Computed values

At the HSEsol level, BaGeTeO6 (P312) shows a calculated band gap of 5.25 eV.